DFT results

Crystal & Case & Theory & Distance from C to the nearest Ta [Å] \\
\hline
subsurface interstitial C under the Si-terminated TaSi2(10-12) surface & 1.0 C atoms/nm², most stable site up to 2.15 Å deep & rev-vdW-DF2 & 2.41 \\